Computed values

Ga2Mg2S2Se3 [P-3m1] by MGGAC → computed bandgap 2.01 eV
ZnIr2Y3 [P4/mmm] by GGA-PBEsol → frequency of the lowest Γ-point optical mode (negative values denote imaginary frequencies) 71.00 cm⁻¹, electron mean free path (EMFP) at 300 K 10.16 nm
PbSiGe2 [Pmm2] by GGA-PBEsol (remark: metallic, and in good metals electrons carry most of the heat; the lattice part leaves out scattering by electrons, so may be too high) → frequency of the lowest Γ-point optical mode (negative values denote imaginary frequencies) 48.20 cm⁻¹, directionally averaged lattice thermal conductivity κL at 300 K 17.56 W m⁻¹ K⁻¹, κl,avg (300 K, no isotope scattering) 18.40 W m⁻¹ K⁻¹
In2Au [Fm-3m] by optB88-vdW (remark: without LO-TO splitting) → top zone-centre optical mode 115 cm⁻¹
Cu2MgPd3 [P-3m1], on the lattice of Pd3AgCu2 by HSE06 → density of electronic states g(E) within roughly 0.2 eV on either side of the Fermi level 0.281 states/eV per atom
ordered NiAl1.5In0.5 [Pn-3m] by HSE06 → highest phonon frequency at q = 0 for the cell used in the calculation 292.2 cm⁻¹, ΔH_mix relative to NiIn2 (Fm-3m) and NiAl2 (Fm-3m) 62.68 meV atom⁻¹
AgTa3 [Pm-3n] by r²SCAN → Poisson's ratio from the Hill-averaged bulk and shear moduli 0.367, polycrystalline longitudinal elastic wave velocity vl 4.224 km s⁻¹, polycrystalline shear wave velocity 1.934 km s⁻¹, elastic Debye temperature θD 248.7 K
In3ZnPTe4 [P1] by HSE06 → length of lattice vector a 6.161 Å, b-axis length 7.509 Å, c 7.532 Å, calculated density 5.446 g/cc, mean nearest-neighbour (NN) spacing 2.594 Å, mean Te–neighbor distance (3 nearest neighbors) 2.785 Å